Simulation summary

gas-phase DEA reaction NbCl$_5$(C$_2$H$_4$) + e⁻ → NbCl$_4$(C$_2$H$_4$) + Cl⁻ by r2SCAN-D4//ωB97X-D3(BJ) (remark: not checked against measurements) -> minimum energy thermochemically required for the reaction at 0 K -0.55 eV
amorphous In-Ga-Zn oxide (In:Ga:Zn = 1:4:1), O atom (bonded to 1 In and 3 Ga; 3.33 Å from the defect) at interstitial H (charge +1; as a hydroxyl; nearest metals Zn at 2.4 Å, Ga at 2.6 Å, In at 2.7 Å, Ga at 2.9 Å and Ga at 3.3 Å) by LAK on r2SCAN geometries (remark: such values missed their lab check; a learned potential made the glass) -> ¹⁷O quadrupolar coupling constant C_Q -1.85 MHz
zinc-blende boron phosphide (F-43m, No. 216), point defect Si$_{\mathrm{i}}$, charge-neutral by PBEsol (partly with r2SCAN force constants) + T-matrix (remark: not checked against measurements; from a small supercell, whose images affect the defect strongly) -> lowest resonance frequency of phonon scattering from scattering phase shifts, sharp and broad resonances alike 4.8 THz
monoclinic ZrO2 (P21/c), C on O's site next to Ta on Zr's site, charge 0, spin 1/2, on the O site with 4 Zr at a mean 2.21 Å, about C1 symmetry, nucleus: Zr with 6 O at 2.04 to 2.31 Å and 1 C at 2.25 Å, 2.25 Å from the atom with the most spin by DD-PBE0 on HSE06 geometries (remark: hardly checked against measurements for such a metal; this charge is never the stable one; the isotropic part is numerically unsure by about 3 MHz; the isotropic part lacks core polarization) -> isotropic component of the ⁹¹Zr hyperfine tensor -27.3 MHz
amorphous oxide with a metal composition of In:Ga:Zn = 3:1:1, O atom (bonded to 2 In and 1 Ga; 3.24 Å from the defect) at an O vacancy (charge 0; the missing O was bonded to 4 In; nearest metals In at 1.8 Å, In at 2.1 Å, In at 2.4 Å, In at 2.6 Å and In at 3.8 Å) by LAK on r2SCAN geometries (remark: such values missed their lab check; a learned potential made the glass) -> ¹⁷O quadrupolar coupling constant C_Q 4.18 MHz
hydroxyl-terminated α-Al$_2$O$_3$(0001) (15.3 μ-OH/nm²), band of the antisymmetric Mo-O stretch of O bonded to two Al and Mo (mixed with the skeletal bend at Al bonded to six O; one mode per cell) at the reacting site before the step O-H* + (O)2MoF4* → (O)3MoF3* + HF (earlier: MoF6 binds at O-H and loses F as HF, then the grafted group loses F as HF to another O-H), computational cell 1.4 nm² in area by r2SCAN+rVV10 -> ⟨d⟩ of the stretching bonds 1.849 Å, Cartesian IFC between the bonded atoms in the bond direction 18.1 eV/Å²
amorphous Ga-Zn mixed oxide with a molar Ga-to-Zn ratio of 2:1, O atom (bonded to 2 Ga and 1 Zn; 2.60 Å from the defect) at interstitial H (charge -1; as a hydroxyl; nearest metals Ga at 2.4 Å, Ga at 2.6 Å, Ga at 2.9 Å, Zn at 3.0 Å and Ga at 3.1 Å) by r2SCAN meta-GGA (remark: such values missed their lab check; a learned potential made the glass; metals trap two of the electrons) -> ¹⁷O quadrupolar coupling constant C_Q 5.14 MHz, electric-field-gradient (EFG) asymmetry η 0.56
bare (101) surface of anatase TiO$_2$, surface Ti atom (bonded to 5 O, and to O of the adsorbate; 0.8 Å below the adsorbate-free surface's top heavy atom; one of 2 alike) beside intact adsorbed RuO4, 0.86 nm⁻² coverage by HSE06 ΔSCF on r2SCAN+rVV10 geometries (remark: its lab check passed, but had no case like this; less sure for a transition metal in a compound) -> titanium 2p3/2 core-electron binding energy shift (ΔCEBE) from the same level in the substrate -0.16 eV
Si(110), with one H on each top Si atom, surface Si atom (bonded to 3 Si, and to O and Ru of the adsorbate; 2.0 Å below the adsorbate-free surface's top heavy atom) beside reacted RuO4 (split into HO3Ru (with H from the slab, on Si) and O (on Si)), coverage 0.80 per nm² by r2SCAN ΔSCF on r2SCAN+rVV10 geometries (remark: its lab check passed, but had no case like this; other products may be lower) -> Si 2p3/2 BE (vs. E$_{vac}$ of the adsorbate-free surface, one-point calibration to experiment) 104.57 eV, silicon 2p3/2 core-electron binding energy shift (ΔCEBE) from the same level in the substrate 0.68 eV, Si 2p3/2 XPS shift due to initial-state effects, measured from the substrate's own peak 0.40 eV, final-state relaxation term in BE(Si 2p3/2) − BE(substrate Si 2p3/2) 0.28 eV
amorphous In-Ga mixed oxide with a molar In-to-Ga ratio of 1:2, O atom (of a hydroxyl; neighbours Ga at 1.91 Å (which has 5 O), Ga at 2.07 Å (5 O), In at 2.31 Å (6 O); H at 1.003 Å; 1.0 Å from the defect) at interstitial H (charge +1; as a hydroxyl; nearest metals Ga at 2.3 Å, Ga at 2.5 Å, Ga at 2.6 Å, In at 2.8 Å and In at 2.9 Å), spectral broadening 1 eV, measured ZnO peak used as the energy calibration standard by r2SCAN with half a core hole (remark: not checked against measurements; a learned potential made the glass) -> σ$_{peak}$ (O K-edge absorption, 1st of 2 peaks) 1.30 Mb, σ$_{peak}$ (O K-edge, 2nd of 2 peaks) 1.47 Mb
orthorhombic rhodium silicide (RhSi) (Pnma, No. 62), Ru solute, chemical potentials bounded by the elemental phases or spontaneous vacancy formation, competing compounds not considered by PBEsol on r2SCAN geometries (remark: the same calculation in r2SCAN missed its lab check) -> equilibrium E$_a$ for Rh-vacancy-assisted diffusion from the ground-state site, Rh-rich 5.72 eV, Q (V_Rh mechanism, equilibrium, Si-rich, from the most stable site) 3.95 eV
single Ag atom adsorbed on clean TaC(100) by transition-state theory on RPBE with r2SCAN+rVV10's prefactor (remark: the same calculation in r2SCAN+rVV10 missed its lab check on barriers; only a scale, as the barrier is under 3 kT) -> per-path rate constant for hopping in the lowest-barrier direction at 25 °C 1.8e+11 s⁻¹, per-path rate constant for hopping in the lowest-barrier direction at 100 °C 2.4e+11 s⁻¹, per-path rate constant for hopping in the lowest-barrier direction at 250 °C 3.1e+11 s⁻¹, per-path rate constant for hopping in the lowest-barrier direction at 400 °C 3.7e+11 s⁻¹
the gas-phase ion-pair formation e⁻ + W(vtms)(CO)4 → W(CO)4⁻ + SiMe3(vinyl)⁺ + e⁻, vtms: vinyltrimethylsilane by B2GP-PLYP-D3(BJ)//ωB97X-D3(BJ) (remark: not checked against measurements) -> minimum energy thermochemically required for the reaction at 0 K 9.41 eV
perovskite-structured SrTiO$_3$, (111) film at +1% biaxial strain, space group Cc, pseudocubic axes a ≤ b ≤ c, single domain at 0 K and fixed strain by r2SCAN+rVV10 with PBEsol's Born charges and ε∞ (remark: this method missed its lab check; a very soft mode makes the permittivity uncertain normal to the film; functionals disagree over twofold along one direction; functionals disagree on how polar it is; the cell is polar, so this may be a frozen ferroelectric's response; omits the quantum motion that keeps real SrTiO3 non-polar) -> total (electronic + ionic) dielectric constant along b 330
amorphous SiO$_2$ capped with amorphous HfO$_2$, Hf atom (bonded to 5 O at 1.94 to 2.12 Å; 3.2 Å from the defect's centre; 1.4 Å into the amorphous HfO2 from the interface) at an O vacancy with added 2 H (charge +4; 0.3 Å into the amorphous HfO2 from the interface) in a stack by HSE06 ΔSCF (remark: atoms' shifts narrowly missed their lab check; one small model of the interface; includes a wider rearrangement of the stack; an unsure alignment; the passivant doesn't stay bonded at the defect; the frozen core made Hf's shifts 21% too large in test molecules) -> Hf 4f XPS peak shift toward higher binding energy from the average position inside the amorphous HfO$_2$ before the defect is introduced 1.27 eV
amorphous In-Ga oxide (In:Ga = 1:5), Ga atom (with a share of the trapped electrons; neighbours O at 1.90, 1.96 and 2.08 Å; nearest metal In at 2.66 Å; 1.69 Å from the defect) at an O vacancy holding one H (charge -1; as H on metal; the missing O was bonded to 1 In and 2 Ga; nearest metals Ga at 1.7 Å, In at 1.9 Å, Ga at 2.1 Å, Ga at 3.1 Å and Ga at 3.6 Å) by LAK ΔSCF on r2SCAN geometries (remark: not checked against measurements; a learned potential made the glass; metals trap two of the electrons, and in HSE06 such forms are almost never as stable as charge +1; without the cell's charged background, about 0.2 eV higher per unit of positive charge) -> Ga 2p core-level shift (CLS) from the mean Ga binding energy in the pristine film -0.16 eV
polar o-Hf$_{0.25}$Zr$_{0.75}$O$_2$ with 6.25% of the cations replaced by Si, zero stress, one Zr$_{23}$Hf$_7$Si$_2$O$_{64}$ SQS supercell, coherent switching, oxygen moving across the cation planes, Pbcm pathway by r2SCAN+rVV10 (remark: not checked against measurements; a more distorted form of the stress-free polar phase is lower) -> ferroelectric switching barrier 167.1 meV per formula unit, total energy change on polarization reversal with the dopant configuration frozen -0.7 meV per formula unit, P$_{sp}$ (half the switching charge along c) 82.1 μC cm⁻²
carbon-doped oxide (SiCOH) with one CH3 for every three Si (amorphous Si$_{30}$C$_{10}$O$_{55}$H$_{30}$ model), reaction Si-CH3 + H2S → Si-SH + CH4 of one molecule with one Si-CH3 bond, scission of a representative 1.83 Å bond, with 3 O and 1 C around the attacked silicon and 3 H and 1 Si around the leaving carbon, whose other bonds lie 110°, 111° and 112° from it by rev-vdW-DF2 on r2SCAN+rVV10 geometries (remark: the same calculation in r2SCAN+rVV10 missed its lab check on reaction energies; the glass is a bond-switching model) -> energy of reaction (referenced to the free gas and pristine glass, with the byproduct desorbed to the gas phase, negative when favorable) -0.58 eV
amorphous oxide with a metal composition of In:Ga:Zn = 4:1:1, In atom (bonded to 6 O at 2.10 to 2.41 Å), defect-free quenched configuration #6 by r2SCAN meta-GGA (remark: such values missed their lab check, which had only other elements; a learned potential made the glass) -> indium-115 quadrupolar coupling C_Q 199 MHz, electric-field-gradient (EFG) asymmetry η 0.32
tetragonal Ti$_2$CN (I4$_1$/amd, No. 141), vacancy-mediated Ni diffusion, ordered alloy, substitutional on the Ti site, paired with a Ti vacancy by HSE06 on r2SCAN geometries (remark: not checked against measurements; a hybrid on so coarse a k-mesh is unreliable in a metal; activation energies built on it missed their lab check) -> migration barrier E$_m$ (∥ [010]) 3.75 eV
atom of molybdenum in place of silicon at the coincidence boundary between the Si-terminated (111) face of CoSi$_2$ and (0001)-oriented β-Si$_3$N$_4$, 1 solute per 0.49 nm², 4:1 surface unit cell match, twist angle 0°, Si$_3$N$_4$ strain -1.2% and -1.2% by r2SCAN meta-GGA (remark: not checked against measurements; an idealized interface, with no sites tried inside the Si3N4; depends on the coverage, as the cell is narrow) -> E$_{seg}$ at the most stable segregation site, relative to a substitutional site in bulk CoSi$_2$ (negative if bound) -0.15 eV
clean Co(0001) surface, Ga atom (bonded to 3 C, and to 3 Co of the surface) of intact adsorbed GaEt3, 1.19 nm⁻² coverage by RPBE ΔSCF on r2SCAN+rVV10 geometries (remark: its lab check passed, but had no case like this; its calibration, in a metal, may not carry over; at best metastable, as a reacted form is lower) -> Ga 2p3/2 core-level binding energy (CLBE, Fermi-level reference, aligned to one measured peak) 1115.65 eV
TiSi$_2$(001) (Strukturbericht C54, clean surface), C atom (bonded to O and Mo, and to Ti of the surface) of intact adsorbed Mo(CO)6, 0.64 nm⁻² coverage by PBEsol ΔSCF on r2SCAN+rVV10 geometries (remark: not checked against measurements; the thin slab distorts; the surface is metastable, as it has a lower form; at best metastable, as a reacted form is lower) -> C 1s core-level shift (work function of the adsorbate-free surface added) with respect to C bound to O and Mo in gaseous molybdenum hexacarbonyl -3.88 eV
the gas-phase ligand exchange Ga(C2H5)(CH3)2 + Zn(C2H5)2 → Ga(C2H5)2(CH3) + Zn(C2H5)(CH3) by CCSD(T)//ωB97X-D3(BJ) (remark: not checked against measurements) -> enthalpy of reaction at 298 K -5.3 kJ mol⁻¹
F-doped amorphous Ga-Zn-O (one F_O, Ga:Zn = 5:1), mean over sites, Fermi level at the conduction band minimum, against ½F$_2$ and ½O$_2$ by r2SCAN meta-GGA (remark: a learned potential made the glass; not checked against measurements) -> energy required to form the defect in charge state +1 -0.17 eV, energy required to form the defect in charge state -1 0.48 eV
tetragonal Ru$_2$Al$_3$ (I4/mmm, No. 139) by RPBE on rescaled r2SCAN geometries -> bulk N(E$_F$) 0.265 states/(eV atom)
cubic purple gold (AuAl$_2$) (Fm-3m, No. 225), point defect Ar$_{\mathrm{i}}$, ground-state site, source gas: Ar by RPBE on rescaled r2SCAN geometries (remark: not checked against measurements) -> solution energy without ZPE correction 6.26 eV, ΔE$_{sol}$ (with r2SCAN ZPE correction) 6.30 eV
intermediate in the aqueous cleavage of the Si-O bond of Si(CH3)(OH)2-OSiH3 (a cluster model of a low-k organosilicate) by acid hydrolysis with H3O⁺, 2 further explicit waters, etchant at 1 mol/L, associative path; at this point: adduct by ωB97M-V/SMD//B3LYP-D4 -> Wiberg bond order (WBO) of the silicon–oxygen bond to the leaving group 0.38, q$_{IAO}$(central Si) 1.80 e, net atomic charge of the leaving O from IAO population analysis -0.84 e
gaseous MoO(OH), name: hydroxooxomolybdenum by binary-encounter-Bethe (BEB) theory on G0W0 levels//ωB97X-D3(BJ) (remark: not checked against measurements) -> total electron-impact ionization cross section at 10 eV 0.270 Å², total electron-impact ionization cross section at 12 eV 0.702 Å², total electron-impact ionization cross section at 15 eV 1.85 Å², total electron-impact ionization cross section at 20 eV 3.78 Å², total electron-impact ionization cross section at 30 eV 6.27 Å², total electron-impact ionization cross section at 50 eV 8.36 Å²
a-Si:H supercell of composition H$_{12}$Si$_{108}$ (hydrogen atomic fraction 10%), one Kr atom, at one cell's bottleneck, in a ring of 11 Si atoms, centred 0.69 Å from the nearest atom of the undisturbed glass, closest contact Kr to H 2.38 Å, at the transition state by r2SCAN+rVV10 (remark: a learned potential made the glass) -> net atomic charge on Kr (Bader) -0.05 e, maximum atomic displacement of the glass 1.73 Å, energy cost of deforming the glass 1.90 eV
amorphous In-Ga-Zn oxide (In:Ga:Zn = 1:2:1), O atom (bonded to 1 Ga and 2 Zn; 3.14 Å from the defect) at interstitial H (charge -1; as H on metal; nearest metals Zn at 1.6 Å, Zn at 1.8 Å, Zn at 2.9 Å, In at 3.3 Å and Ga at 3.5 Å) by LAK on r2SCAN geometries (remark: such values missed their lab check; a learned potential made the glass; usually not the lowest form at this charge; includes a lasting rearrangement of the glass) -> ¹⁷O quadrupolar coupling constant C_Q 3.99 MHz
orthorhombic ordered Mg$_{0.5}$Zn$_{0.5}$O (Pmc2$_1$, No. 26), point defect Mn$_{\mathrm{Zn}}$, ordered alloy by r2SCAN with HSE06 band edges (remark: this method missed its lab check on levels) -> zero-phonon energy for electron capture at a centre of charge +1 2.02 eV, relaxation energy for electron capture in charge state +1 1.20 eV, mean phonon energy of the q → q − 1 electron-capture transition with q = +1 72 meV, lower bound on the HR factor for electron capture at charge +1 16.7, classical energy barrier to non-radiative electron capture by the defect in charge state +1 0.14 eV, spectral width of the emission at T = 300 K (e⁻ capture, initial q = +1) 0.74 eV